Calculated properties

According to PBE, Co10Mn4CrGe5 in R-3m has a total magnetic moment per atom of 1.20 μ_B/atom.

According to r2SCAN, ReMoS4 in P-6m2 has a total magnetic moment per atom of 0.15 μ_B/atom.

According to r2SCAN, Mn (elemental manganese) in Im-3m (6 GPa) (remark: doubtful) has a total magnetic moment per atom of 1.21 μ_B/atom.

According to AM05, a sheet of ZrVP2Cl2 has a total magnetic moment per atom of 0.16 μ_B/atom.

At the PBE+U level, MnLa2BaO5 in I4/mcm shows a total magnetic moment per atom of 0.00 μ_B/atom.

According to SCAN, CoNi5O6 in P-3m1 has a total magnetic moment per atom of 0.08 μ_B/atom.

According to HSE03, ZnMnOS in P3m1 has a total magnetic moment per atom of 1.25 μ_B/atom.

At the r2SCAN level, Mo3CoFe2O12 in Cmm2 shows a total magnetic moment per atom of 0.17 μ_B/atom.

At the PBEsol level, L12 FePd3 in Pm-3m shows a total magnetic moment per atom of 1.09 μ_B/atom. In the lab, it shows a saturation moment per atom of 1 μB (Cu3Au type, approximate value).

According to WC, cubic Laves phase Co2Zr has a total magnetic moment per atom of 0.00 μ_B/atom.

At the RPBE level, VHf2TiO8 in P2 shows a total magnetic moment per atom of 0.08 μ_B/atom.

At the RPBE level, CoTiGe in P-62m shows a total magnetic moment per atom of 0.07 μ_B/atom.